DFT results

Formula  Symmetry  Method  Result
PdLaAs2  P4/nmm  r2SCAN  Pd–As nearest-neighbor distance 2.55 Å; smallest arsenic–arsenic separation d_min 2.92 Å; La–As nearest-neighbor distance 3.16 Å
C15H11CrNO3  P-1  r²SCAN+rVV10 shifted to the HSE06 gap  RI (long-wavelength limit) 1.93; clamped-ion dielectric permittivity ε(∞) 3.72; n(589 nm) 2.01; long-wavelength birefringence 0.210; birefringence value (Δn) at λ = 589 nm 0.239; V-number 15
Pd7La3As4  C2/m  r2SCAN  formation enthalpy -1.01 eV per atom
Re2Sr3O9  R-3m  r2SCAN  density of states at the Fermi energy including spin-orbit interaction 0.27 per eV per atom
Al7PtSr2  P-4m2  r2SCAN  hyperbolic window width 0.00 eV; mean imaginary part of the interband dielectric function from 800 to 2500 nm 27
NbRbI6  C2/c  r²SCAN+rVV10  formation enthalpy -0.83 eV per atom
Al5Ir2La  Immm  r2SCAN  density of states at the Fermi level 0.42 per eV per atom
Sn2GaSc6  P-62m  r2SCAN  μ_0M 0.29 T; degree of spin polarisation at the Fermi energy 87 %
AgRh3Hf8  P4/mmm  r2SCAN  EFG V_zz (Ag) -6.46 ×10²¹ V/m²; EFG asymmetry parameter η at the Ag site 0.00
SnBa4P4  P4_2/nmc  r²SCAN+rVV10  electron effective mass in the ab plane 0.59 m₀; m_e*[001] 2.3 m₀
NbU3Sb5  P6_3/mcm  r²SCAN+rVV10  partial DOS of U 6d states at E_F per eV and U atom 0.25; partial DOS of U 5f states at E_F per eV and U atom 0.81; partial DOS of Nb 4d states at E_F per eV and Nb atom 1.06; partial DOS of Sb 5s states at E_F per eV and Sb atom 0.013; partial DOS of Sb 5p states at E_F per eV and Sb atom 0.19
mercury chromium sulfide  Fd-3m  r2SCAN  EFG asymmetry parameter η at the S site 0.00; modulus of the sulfur nuclear quadrupole coupling e²Qq/h 7.84 MHz; highest nuclear quadrupole resonance frequency of sulfur 3.92 MHz
Cu5Sc5O13  P1  r2SCAN  average Bader charge of Cu 1.11 e; average Bader charge of Sc 2.11 e; average Bader charge of O -1.24 e
Zn9Mg2Sr3  Immm  r2SCAN  ε_2 at 0.5 eV excluding the intraband (Drude) term 87; ε_2 at 0.75 eV excluding the intraband (Drude) term 68; ε_2 at 1 eV excluding the intraband (Drude) term 47; ε_2 at 1.25 eV excluding the intraband (Drude) term 39; ε_2 at 1.5 eV excluding the intraband (Drude) term 30; ε_2 at 2 eV excluding the intraband (Drude) term 20
C10H6Te2  P-1  r²SCAN+rVV10  m_h* (16° from b*) 1.7 m₀; m_h at 15° to [001] 3.2 m₀; hole effective mass at 10 degrees from the direction perpendicular to the bc plane 4.7 m₀
GaRuNbMg  F-43m  r2SCAN  energy above hull (E_hull) 102 meV per atom; cohesive energy of the solid 4.63 eV per atom; theoretical density 7.81 g/cm³